Calculated properties

When F6 Fe1 In1 Sr1 (P3m1) (on the lattice of BaInFeF6) is calculated with r2SCAN, the total magnetic moment per atom is 0.6 μB per atom.
We ran PET-OMAD-S (machine-learned potential) on InGaAlBSb4 (I-4) and found that its bulk elastic modulus is 57 GPa.
We ran LDA on B1 Ga1 P2 (P-4m2) (at 4 GPa) and found that its average volume per atom is 15 Å3/atom.
When La1 O1 P1 Zn1 (P4/nmm) is calculated with r2SCAN, the E_form is -2.1 eV/atom.